First-principles data

MACE-MPA-0 (machine-learned potential) gives TaNb2WC4 (R-3m) (R-3m order with 20% unlike pairs) a transverse speed of sound in a polycrystal of 2.679 km/s and an elastic Debye temperature of 404.1 K.

r²SCAN predicts that LiO (P6₃/mmc) (started as wurtzite) has a density of states within about 0.2 eV of the Fermi level of 1.127 states/eV per atom and an energy relative to the P63/mmc structure of 625.0 meV/atom.

WC predicts that RbMg₃CdP₃ (Pmm2) has a calculated band gap of 1.1 eV.

MACE-MPA-0 (machine-learned potential) gives VAu₆Ni (P4/mmm) a volume of 17 Å³ per atom.